Calculated properties

Calculations on Fe2O3 (No. 187) with r²SCAN+U yield a formation energy from the elements of -1.51 eV/atom. As measured, Fe2O3 (hematite, R-3c) has a formation enthalpy of -1.709 eV/atom (298 K).
With r²SCAN+rVV10, we obtain for Sn2S14P4 (No. 139) a density ρ of 2.07 g/cm3, a formation energy with respect to competing phases of 252 meV per atom and a cohesive energy Ec of 3.29 eV/atom.
Calculations on Ru3VHf2 (10-10) (No. 164) with DFT-r2SCAN yield an E_surf of 2.62 J m⁻².
Calculations on Sr3NiPt5 (Imma) with DFT-r2SCAN yield a density ρ of 12.37 g/cm3, a formation energy with respect to competing phases of 28 meV per atom, a cohesive energy Ec of 5.07 eV/atom and a density of states at the Fermi level of 0.70 per eV per atom.
With DFT-r2SCAN, we obtain for W2NdO7 (No. 63) a volume per atom of 12.6 Å3/atom.
Calculations on V2NbO6 (No. 4) with r²SCAN+U yield a density ρ of 5.02 g/cm3 and a formation energy with respect to competing phases of 6 meV per atom.
Calculations on RhCoSr2 (No. 160) with DFT-r2SCAN yield a density ρ of 4.54 g/cm3, a formation energy with respect to competing phases of 49 meV per atom, a cohesive energy Ec of 3.54 eV/atom and a density of states at the Fermi level of 0.68 per eV per atom.
With DFT-r2SCAN, we obtain for Ag5Ti3Sr (No. 139) (remark: the magnetic order is undecided) a largest atomic magnetic moment of 0.44 Bohr magnetons, a saturation magnetization of 0.00 T, an absolute value of the spin polarization at EF of 0.00 % and an energy by which FM order is favored over the best competing order of -1 meV per magnetic atom.